Calculations on Pt2Ca3P4 [C2/m] with r2SCAN meta-GGA yield an imaginary part of the interband dielectric function at 3 eV of 11 and an imaginary part of the interband dielectric function at 5 eV of 6.5. With r2SCAN meta-GGA, we obtain for Ir3Zr [P63/mmc] an imaginary part of the interband dielectric function at 3 eV of 24 and an imaginary part of the interband dielectric function at 5 eV of 14. With r2SCAN meta-GGA, we obtain for CaAg6Ga6 [Immm] an imaginary part of the interband dielectric function at 3 eV of 9.7 and an imaginary part of the interband dielectric function at 5 eV of 4.0. With r2SCAN+rVV10, we obtain for Y5Br8 [C2/m] an imaginary part of the interband dielectric function at 3 eV of 1.6 and an imaginary part of the interband dielectric function at 5 eV of 2.3. With r2SCAN meta-GGA, we obtain for IrLaCa3 [C2/m] an imaginary part of the interband dielectric function at 3 eV of 7.5 and an imaginary part of the interband dielectric function at 5 eV of 4.6. With r2SCAN meta-GGA, we obtain for Ga2Cu6Ca3 [Im-3m] an imaginary part of the interband dielectric function at 3 eV of 8.8 and an imaginary part of the interband dielectric function at 5 eV of 4.6. With r2SCAN+rVV10, we obtain for La6P2Te3Se [C2/m] an imaginary part of the interband dielectric function at 0.5 eV of 41, an imaginary part of the interband dielectric function at 0.75 eV of 16, an imaginary part of the interband dielectric function at 1 eV of 13, an imaginary part of the interband dielectric function at 1.25 eV of 4.9, an imaginary part of the interband dielectric function at 1.5 eV of 2.6 and an imaginary part of the interband dielectric function at 2 eV of 1.7. With r2SCAN meta-GGA, we obtain for Co6MoV [P-6m2] an imaginary part of the interband dielectric function at 0.5 eV of 51, an imaginary part of the interband dielectric function at 0.75 eV of 46, an imaginary part of the interband dielectric function at 1 eV of 53, an imaginary part of the interband dielectric function at 1.25 eV of 55, an imaginary part of the interband dielectric function at 1.5 eV of 61 and an imaginary part of the interband dielectric function at 2 eV of 62. With r2SCAN meta-GGA, we obtain for Mg5SrGe2 [Immm] an imaginary part of the interband dielectric function at 3 eV of 21 and an imaginary part of the interband dielectric function at 5 eV of 3.8. Calculations on VNb3B7 [Cmcm] with r2SCAN meta-GGA yield an imaginary part of the interband dielectric function at 3 eV of 13 and an imaginary part of the interband dielectric function at 5 eV of 9.9. With r2SCAN meta-GGA, we obtain for Ga4Rh4La3 [C2/m] an imaginary part of the interband dielectric function at 3 eV of 12 and an imaginary part of the interband dielectric function at 5 eV of 5.9. With r2SCAN meta-GGA, we obtain for SnIr3Mg2 [P-3m1] an imaginary part of the interband dielectric function at 3 eV of 11 and an imaginary part of the interband dielectric function at 5 eV of 6.8. With r2SCAN meta-GGA, we obtain for molybdenum diphosphide (MoP2) [Cmc21] an imaginary part of the interband dielectric function at 0.5 eV of 2.8, an imaginary part of the interband dielectric function at 0.75 eV of 7.6, an imaginary part of the interband dielectric function at 1 eV of 10, an imaginary part of the interband dielectric function at 1.25 eV of 9.2, an imaginary part of the interband dielectric function at 1.5 eV of 12 and an imaginary part of the interband dielectric function at 2 eV of 16. With r2SCAN meta-GGA, we obtain for Ti8C3N4 [C2/m] an imaginary part of the interband dielectric function at 3 eV of 11 and an imaginary part of the interband dielectric function at 5 eV of 9.0. Calculations on Rh4Mo [I4/m] with r2SCAN meta-GGA yield an imaginary part of the interband dielectric function at 3 eV of 25 and an imaginary part of the interband dielectric function at 5 eV of 5.4. With r2SCAN meta-GGA, we obtain for Nb3TiN4 [Pm-3m] an imaginary part of the interband dielectric function at 0.5 eV of 37, an imaginary part of the interband dielectric function at 0.75 eV of 18, an imaginary part of the interband dielectric function at 1 eV of 10, an imaginary part of the interband dielectric function at 1.25 eV of 7.2, an imaginary part of the interband dielectric function at 1.5 eV of 5.9 and an imaginary part of the interband dielectric function at 2 eV of 4.0. Calculations on In3CuRh2La3 [P-62m] with r2SCAN meta-GGA yield an imaginary part of the interband dielectric function at 3 eV of 14 and an imaginary part of the interband dielectric function at 5 eV of 7.7. Calculations on CuRh2Mg3Y3 [P-62m] with r2SCAN meta-GGA yield an imaginary part of the interband dielectric function at 3 eV of 10 and an imaginary part of the interband dielectric function at 5 eV of 4.3. With r2SCAN meta-GGA, we obtain for CoGaSn2Te [P4/mmm] an imaginary part of the interband dielectric function at 0.5 eV of 8.4, an imaginary part of the interband dielectric function at 0.75 eV of 7.0, an imaginary part of the interband dielectric function at 1 eV of 8.5, an imaginary part of the interband dielectric function at 1.25 eV of 15, an imaginary part of the interband dielectric function at 1.5 eV of 18 and an imaginary part of the interband dielectric function at 2 eV of 33. With r2SCAN meta-GGA, we obtain for Zn3Rh4La2 [Cmce] an imaginary part of the interband dielectric function at 0.5 eV of 55, an imaginary part of the interband dielectric function at 0.75 eV of 53, an imaginary part of the interband dielectric function at 1 eV of 42, an imaginary part of the interband dielectric function at 1.25 eV of 40, an imaginary part of the interband dielectric function at 1.5 eV of 29 and an imaginary part of the interband dielectric function at 2 eV of 23. With r2SCAN meta-GGA, we obtain for Hf6O [P-31m] an imaginary part of the interband dielectric function at 3 eV of 17 and an imaginary part of the interband dielectric function at 5 eV of 6.7. With r2SCAN meta-GGA, we obtain for Bi5O2S5 [C2/m] an imaginary part of the interband dielectric function at 0.5 eV of 13, an imaginary part of the interband dielectric function at 0.75 eV of 10, an imaginary part of the interband dielectric function at 1 eV of 5.2, an imaginary part of the interband dielectric function at 1.25 eV of 4.3, an imaginary part of the interband dielectric function at 1.5 eV of 5.2 and an imaginary part of the interband dielectric function at 2 eV of 6.3. Calculations on GaRuNiHf [F-43m] with r2SCAN meta-GGA yield an imaginary part of the interband dielectric function at 3 eV of 18 and an imaginary part of the interband dielectric function at 5 eV of 17. With r2SCAN meta-GGA, we obtain for Ga2Co4Nb3 [P-3m1] an imaginary part of the interband dielectric function at 0.5 eV of 35, an imaginary part of the interband dielectric function at 0.75 eV of 31, an imaginary part of the interband dielectric function at 1 eV of 31, an imaginary part of the interband dielectric function at 1.25 eV of 22, an imaginary part of the interband dielectric function at 1.5 eV of 27 and an imaginary part of the interband dielectric function at 2 eV of 31. With r2SCAN meta-GGA, we obtain for orthorhombic ruthenium diboride an imaginary part of the interband dielectric function at 3 eV of 9.1 and an imaginary part of the interband dielectric function at 5 eV of 15. Calculations on La4Ni2Ag [Cmcm] with r2SCAN meta-GGA yield an imaginary part of the interband dielectric function at 0.5 eV of 102, an imaginary part of the interband dielectric function at 0.75 eV of 73, an imaginary part of the interband dielectric function at 1 eV of 49, an imaginary part of the interband dielectric function at 1.25 eV of 28, an imaginary part of the interband dielectric function at 1.5 eV of 20 and an imaginary part of the interband dielectric function at 2 eV of 13. Calculations on ordered IrGa0.5Al0.5 [P4/mmm] with r2SCAN meta-GGA yield an imaginary part of the interband dielectric function at 0.5 eV of 13, an imaginary part of the interband dielectric function at 0.75 eV of 29, an imaginary part of the interband dielectric function at 1 eV of 27, an imaginary part of the interband dielectric function at 1.25 eV of 21, an imaginary part of the interband dielectric function at 1.5 eV of 20 and an imaginary part of the interband dielectric function at 2 eV of 15. Calculations on PtIr5V2 [Amm2] with r2SCAN meta-GGA yield an imaginary part of the interband dielectric function at 0.5 eV of 59, an imaginary part of the interband dielectric function at 0.75 eV of 56, an imaginary part of the interband dielectric function at 1 eV of 42, an imaginary part of the interband dielectric function at 1.25 eV of 41, an imaginary part of the interband dielectric function at 1.5 eV of 47 and an imaginary part of the interband dielectric function at 2 eV of 53. With r2SCAN meta-GGA, we obtain for Rh2Mg2Ge [P4/mbm] an imaginary part of the interband dielectric function at 0.5 eV of 15, an imaginary part of the interband dielectric function at 0.75 eV of 15, an imaginary part of the interband dielectric function at 1 eV of 13, an imaginary part of the interband dielectric function at 1.25 eV of 7.1, an imaginary part of the interband dielectric function at 1.5 eV of 8.9 and an imaginary part of the interband dielectric function at 2 eV of 13. Calculations on PtCoW2 [I4/mmm] with r2SCAN meta-GGA yield an imaginary part of the interband dielectric function at 0.5 eV of 83, an imaginary part of the interband dielectric function at 0.75 eV of 73, an imaginary part of the interband dielectric function at 1 eV of 43, an imaginary part of the interband dielectric function at 1.25 eV of 38, an imaginary part of the interband dielectric function at 1.5 eV of 45 and an imaginary part of the interband dielectric function at 2 eV of 27. With r2SCAN+rVV10, we obtain for TiSb3S8 [R-3m] an imaginary part of the interband dielectric function at 0.5 eV of 24, an imaginary part of the interband dielectric function at 0.75 eV of 11, an imaginary part of the interband dielectric function at 1 eV of 7.1, an imaginary part of the interband dielectric function at 1.25 eV of 0.86, an imaginary part of the interband dielectric function at 1.5 eV of 2.3 and an imaginary part of the interband dielectric function at 2 eV of 3.1. With r2SCAN meta-GGA, we obtain for Au4Zn2Ga [Cmcm] an imaginary part of the interband dielectric function at 3 eV of 7.5 and an imaginary part of the interband dielectric function at 5 eV of 3.7.